First-principles data

| formula | symmetry | theory | result |
|---|---|---|---|
| SrMgS2O8 | R-3 | MACE-MPA-0 (machine-learned potential) | Hill shear modulus 36.06 GPa; Young's modulus (Voigt–Reuss–Hill average) 87.91 GPa; elastic stiffness constant C11 121.4 GPa; elastic stiffness constant C12 34.76 GPa; elastic stiffness constant C13 25.92 GPa; elastic stiffness constant C33 70.99 GPa |
| I6Na2Ru | R-3 | rVV10 | E_form -0.91 eV per atom |